DFT results

r2SCAN+rVV10 predicts that an inhibitor layer of butyl(dimethylamino)dimethylsilane (bound by SiMe2(nBu)(NMe2) + H* → SiC6H15* + C2H7N) on amorphous SiO2 with 4.1 OH per nm² (1.45 nm² cell, 0.7 molecules per nm²) (remark: one patch of a glass that a learned potential made; the slab has a lower form) has a mean d_Si-O at the adsorbate-surface interface of 1.68 Å, a mean Bader charge summed over the atoms of a molecule's largest adsorbed fragment of 0.89 e and a change in surface dipole moment per simulation cell from the uninhibited surface (positive when its positive end faces outward) of 0.22 e Å.